GGA-PBEsol run on Cu2InSn (Pmmn), (100) surface, 4.1 Å film finished: calculated band gap = 0.0 eV
MGGAC run on Al₃CuAg (I4mm) finished: calculated band gap = 0.0 eV
HSE run on BiInAuNi₃ (P3m1), (112̄0) surface, 6.6 Å thick layer finished: calculated band gap = 0.0 eV
GGA-PBEsol run on Y₂LaMg₅ (I4/mmm) finished: calculated band gap = 0.0 eV
HSE run on In4AlP3Sb2 (I-4m2), (100) surface, 6.4 Å film finished: calculated band gap = 0.5 eV
HSE06+D3(BJ) run on Re2S3Se (P-1), sheet, 1 layer finished: calculated band gap = 1.9 eV
HSE run on V₅TaC₄, slab cut parallel to the (100) plane, film thickness ~12 Å, plane indexed on the ordered lattice finished: calculated band gap = 0.0 eV
r²SCAN run on Zr₃HfCN₃ (P4mm), (110) surface, 9.1 Å thick layer finished: calculated band gap = 0.0 eV
HSE run on V4NiGa (Cmmm) finished: calculated band gap = 0.0 eV
r²SCAN run on Ga₂ZnTi₅ (I4/mmm), (100) surface, 6.0 Å thick layer finished: calculated band gap = 0.0 eV
HSE run on PuSbTe (P4/nmm) finished: calculated band gap = 0.0 eV
HISS run on Sc2ZrGa2 (P4/mbm) finished: calculated band gap = 0.0 eV
r2SCAN+rVV10 run on CoLa₂Ba (P3̄m1), (112̄0) surface, 10.1 Å thick layer finished: calculated band gap = 0.0 eV
r²SCAN run on VMg₄O₅ (I4/m), (001) surface, 8.5 Å thick layer (remark: not the ground state) finished: calculated band gap = 0.4 eV
PBE0@PBE run on Ga2SeS (R3m) finished: calculated band gap = 2.7 eV
HSE run on Ag₂GeTe₃ (Cmc2₁), (110) surface, 6.6 Å thick layer finished: calculated band gap = 1.6 eV; vs lab value: bulk Ag2GeTe3 (phase not stated): band gap 0.25 eV (existence of the compound disputed)
LDA run on Al₄GaFe₇ (P3̄m1), (101̄0) surface, 10.5 Å thick layer finished: calculated band gap = 0.0 eV
HISS+SOC run on BaZnO2 (Pnma) finished: calculated band gap = 4.7 eV
SG4 run on ScGe2Sb3Te8 (Cm) finished: calculated band gap = 0.0 eV
GW (G0W0 from PBE) run on NbTa₃S₁₀ (P1) finished: calculated band gap = 1.0 eV
HSE run on Heusler AlPd₂Ti, (110) surface, 15.3 Å thick layer finished: calculated band gap = 0.0 eV
HSE run on V₂Ta₃C₅ (I4/mmm) finished: calculated band gap = 0.0 eV
HSE run on AgCo (P3m1), (112̄0) surface, 8.1 Å thick layer finished: calculated band gap = 0.0 eV
GGA-PBEsol run on VHf2NbC4 (C2/m), (010) surface, 6.3 Å film finished: calculated band gap = 0.0 eV
evGW0@r2SCAN run on Rb2MgClBr3 (Immm) finished: calculated band gap = 6.8 eV
HSE03 run on IrCo2Ni (P-6m2), (11-20) surface, 5.2 Å film finished: calculated band gap = 0.0 eV
r²SCAN run on SnFeAg₂Se₂S₂ (Pc) (remark: not the ground state; doubtful: so small a gap may close between the k-points) finished: calculated band gap = 0.1 eV
r2SCAN+rVV10 run on CuAg₆ (R3̄) finished: calculated band gap = 0.0 eV
GGA-PBEsol run on HfGeO₄ (Cmmm) finished: calculated band gap = 1.6 eV
HSE run on CoFe₂Mn₂ (R3m) finished: calculated band gap = 0.0 eV
HSEsol run on Cd₂Ag₃CuSi₂Te₈ (C2) finished: calculated band gap = 1.0 eV
HSE run on TbNaS₂ (R3̄m) (remark: doubtful: the k-points may have missed a band edge, or a crossing of bands) finished: calculated band gap = 3.1 eV